DD-PBE0 gives O_i in amorphous Ga2O3 (at a site where it rests at charge 0 as a peroxide ion, with O bonded to Ga at 2.14 Å, Ga at 2.16 Å, and O bonded to Ga at 1.84 Å) (remark: a learned potential made the glass; not checked against measurements, and a related check on crystals missed; one site in one model) a (2−/0) charge transition level below the CBM of 2.26 eV and a (2−/0) charge transition level above the VBM of 2.66 eV.
r2SCAN meta-GGA predicts that interstitial H in amorphous InGaZnO4 (cooled at 3 K/ps) (168-atom sample no. 3) (remark: a learned potential made the glass; not checked against measurements; the RPA puts such levels lower in energy; the trap may ionise in a larger cell) has a trap depth below E_C of the (+1/-1) level, with the energetically preferred site taken for each charge of -0.80 eV.
HSE06 hybrid DFT gives self-trapped holes (a peroxide at charge +2) in amorphous In-Ga-Zn oxide (In:Ga:Zn = 3:2:1) (mean over sites at the top of the valence band) (remark: a learned potential made the glass; not checked against measurements, and a related check on crystals missed) a (0/2+) charge transition level below the CBM of 1.54 eV and a (0/2+) charge transition level above the VBM of 0.90 eV.
HSE06 hybrid DFT predicts that N on O's site in amorphous In-Zn oxide (In:Zn = 1:5) (mean over 4 sites with 4 Zn around the replaced O) (remark: a learned potential made the glass; not checked against measurements, and a related check on crystals missed; a single hole may be bound too weakly) has a (0/+) charge transition level below the CBM of 0.39 eV, a (−/0) charge transition level below the CBM of 0.71 eV, a (0/+) charge transition level above the VBM of 1.67 eV and a (−/0) charge transition level above the VBM of 1.35 eV.
HSE06 hybrid DFT gives oxygen interstitial defect in a-In-Zn-O, In/Zn = 1/3 (at a site where it rests at charge 0 as a peroxide ion, with O bonded to Zn at 1.94 Å, Zn at 2.09 Å, In at 2.42 Å, and O bonded to Zn at 2.01 Å, In at 2.16 Å, Zn at 2.50 Å) (remark: a learned potential made the glass; not checked against measurements, and a related check on crystals missed; a single hole may be bound too weakly; one site in one model) a (−/0) charge transition level below the CBM of 0.11 eV, a (2−/−) charge transition level below the CBM of 0.60 eV, a (−/0) charge transition level above the VBM of 1.86 eV and a (2−/−) charge transition level above the VBM of 1.38 eV.
HSE06 (relaxed in HSE06) gives self-trapped holes (a peroxide at charge +2) in amorphous In-Ga-Zn oxide (In:Ga:Zn = 1:1:4) (on atoms within a few Å of an O site at the top of the valence band, originally bonded to Zn at 1.93 Å, Zn at 1.98 Å, Zn at 2.00 Å, Zn at 2.04 Å) (remark: a learned potential made the glass; not checked against measurements, and a related check on crystals missed; one site in one model; a lower form of another sort isn't counted) a (+/2+) charge transition level below the CBM of 1.45 eV, a (0/+) charge transition level below the CBM of 2.11 eV, a (+/2+) charge transition level above the VBM of 1.00 eV and a (0/+) charge transition level above the VBM of 0.34 eV.
dielectric-dependent range-separated hybrid r²SCAN gives Si_BV_N in an unsupported honeycomb BN monolayer (h-BN) (remark: the conduction band edge is a weakly bound state; such values missed their lab check) a (0/+) charge transition level below the CBM of 5.38 eV and a (−/0) charge transition level below the CBM of 1.68 eV.
HSE06 hybrid DFT gives Cl-doped amorphous In-Zn-O (one Cl_O, In:Zn = 1:2) (averaged over sites) (remark: a learned potential made the glass; not checked against measurements; some of its traps are shallow in r2SCAN, and may ionise in a larger cell) a (−/+) charge transition level below the CBM of -0.90 eV.